First-principles data

formula	symmetry	method	result
Al2Co5FeV4	I4/mmm	AM05	density of electronic states g(E) within roughly 0.4 eV on either side of the Fermi level 1.106 states/eV per atom; spin polarization P close to the Fermi level 26.33 %; largest local magnetic moment (spin contribution) 1.217 μ_B
Ag2AuSn	C2/m	rev-vdW-DF2	density of electronic states g(E) within roughly 0.4 eV on either side of the Fermi level 0.302 states/eV per atom
CoPt3Si8	Pm-3m	HISS	density of electronic states g(E) within roughly 0.4 eV on either side of the Fermi level 0.115 states/eV per atom; highest Gamma-point phonon wavenumber of the calculated cell 452.2 cm⁻¹; enthalpy of mixing ΔH_mix from the Fm-3m end members CoSi2 and PtSi2 -19.02 meV atom⁻¹
CoNi3Si8	Pm-3m	LDA	density of electronic states g(E) within roughly 0.4 eV on either side of the Fermi level 0.170 states/eV per atom
Pb3GeTe8	P422	r²SCAN	density of electronic states g(E) within roughly 0.4 eV on either side of the Fermi level 0.140 states/eV per atom; highest Gamma-point phonon wavenumber of the calculated cell 173.8 cm⁻¹
BGaNb2	Cm	HISS	density of electronic states g(E) within roughly 0.4 eV on either side of the Fermi level 0.268 states/eV per atom
AlCuTa	Imma	vdW-DF3-opt2	density of electronic states g(E) within roughly 0.4 eV on either side of the Fermi level 0.596 states/eV per atom
Fe6GeNi3Si2	Imm2	MS1	density of electronic states g(E) within roughly 0.4 eV on either side of the Fermi level 0.498 states/eV per atom; spin polarization P close to the Fermi level -20.30 %; largest local magnetic moment (spin contribution) 2.801 μ_B